At the PBEsol level, the (010) surface of La3In2 [Immm] (11.1 Å film) shows a density of states within about 0.2 eV of the Fermi energy of 1.201 states/eV per atom.

According to HSE12, Zr3Ti2Ag [P4/mmm] has a density of states within about 0.2 eV of the Fermi energy of 0.750 states/eV per atom.

According to r2SCAN+D3(BJ), the (11-20) surface of Ti6NO2 [P-31m] (10.2 Å film) has a density of states within about 0.2 eV of the Fermi energy of 0.984 states/eV per atom.

At the r2SCAN+SOC level, rhombohedral palladium tin selenide PdSnSe₂ (112̄0) [R3̄m, No. 166] (3.9 Å slab) shows a density of states within about 0.2 eV of the Fermi energy of 0.442 states/eV per atom.

According to PBEsol, the (110) facet of tetragonal Co₄Pt₅Zn intermetallic [P4/mmm, No. 123] (5.7 Å slab) has a density of states within about 0.2 eV of the Fermi energy of 1.442 states/eV per atom and a maximum local spin moment of 2.046 μ_B.

According to r2SCAN+SOC, the (11-20) surface of ThSi2 [P6/mmm] (12.3 Å film) has a density of states within about 0.2 eV of the Fermi energy of 0.557 states/eV per atom.

At the PBEsol level, the (001) facet of tetragonal Ag₈Sn intermetallic [I4/mmm, No. 139] (4.1 Å slab) (remark: doubtful) shows a density of states within about 0.2 eV of the Fermi energy of 0.330 states/eV per atom.

At the HISS+SOC level, a (100) film of BaCaZn (about 14 Å thick (on the ordered crystal's own axes)) shows a density of states within about 0.2 eV of the Fermi energy of 0.807 states/eV per atom.

According to r2SCAN, a (110) surface slab of La₃Zn₂Al intermetallic (thickness of about 13 Å, with substitution of the outermost Al by In) has a density of states within about 0.2 eV of the Fermi energy of 0.782 states/eV per atom.

According to HISS, tetragonal Y₅PdIn₄ intermetallic [P4/mmm, No. 123] has a density of states within about 0.2 eV of the Fermi energy of 0.440 states/eV per atom.

At the r2SCAN level, the (010) surface of LaPdAuSn2 [P21/m] (6.9 Å film) (remark: doubtful) shows a density of states within about 0.2 eV of the Fermi energy of 0.556 states/eV per atom.

At the HSE06 level, the (0001) surface of Au3Ag3Ga [P63/m] (11.8 Å film) shows a density of states within about 0.2 eV of the Fermi energy of 0.275 states/eV per atom.